Calculated properties

Calculations on gaseous Ga(NHMe)3 (name: tris(methylamido)gallium) with ωB97M-V//ωB97X-D3(BJ) (remark: not checked against measurements) yield an adiabatic ionisation energy of 7.89 eV.

Calculations on gaseous Ni(OH)(Me-amd) (name: (N,N'-dimethylacetamidinato)(hydroxo)nickel) with ωB97M-V//ωB97X-D3(BJ) (remark: not checked against measurements; a ground state's spin is unsure) yield an adiabatic ionisation energy of 7.50 eV.

With ωB97M-V//ωB97X-D3(BJ), we obtain for gaseous FeCl(CO)3 (name: tricarbonylchloroiron) (remark: not checked against measurements; far from the other functionals; a ground state's spin is unsure) an adiabatic ionisation energy of 7.40 eV.

With r²SCAN-D4//ωB97X-D3(BJ), we obtain for gaseous PtO (name: platinum monoxide) an adiabatic ionisation energy of 10.06 eV.